Computed values

* Ga4SiO4 [I-4, no. 82]: GFN1-xTB (tight binding) elastic stiffness constant C44 19.03 GPa, VRH Poisson's ratio 0.349, polycrystalline longitudinal sound velocity 4.618 km s⁻¹, aggregate shear-wave velocity V_S 2.225 km s⁻¹, elastic Debye temperature θ_D 287.3 K
* Ag3Rb2FrAs2 [R-3m, no. 166]: PET-MAD-S 1.6 (machine-learned potential) elastic stiffness constant C44 12.93 GPa, VRH Poisson's ratio 0.311, polycrystalline longitudinal sound velocity 2.514 km s⁻¹, aggregate shear-wave velocity V_S 1.317 km s⁻¹, elastic Debye temperature θ_D 138.4 K
* Al2GaInSb4 [P-4m2, no. 115]: PET-OMAD-S+D3(BJ) (machine-learned potential) elastic stiffness constant C44 33.05 GPa, VRH Poisson's ratio 0.296, Vickers hardness (empirical model) 3.730 GPa, polycrystalline longitudinal sound velocity 4.066 km s⁻¹, aggregate shear-wave velocity V_S 2.189 km s⁻¹, elastic Debye temperature θ_D 236.2 K
* iron (Fe) [Fm-3m, no. 225], external pressure of 5 GPa: DFT (r2SCAN) (remark: doubtful) elastic stiffness constant C44 282.9 GPa, VRH Poisson's ratio 0.259, polycrystalline longitudinal sound velocity 7.932 km s⁻¹, aggregate shear-wave velocity V_S 4.523 km s⁻¹, elastic Debye temperature θ_D 699.9 K [experimental value: Fe (Im-3m) at ambient pressure: Poisson's ratio 0.29 (Armco iron), longitudinal speed of sound 5.957 km/s (293 K, soft iron), transverse speed of sound 3220 m/s; Fe (α, Im-3m) at ambient pressure: Debye temperature 467 K (bulk)]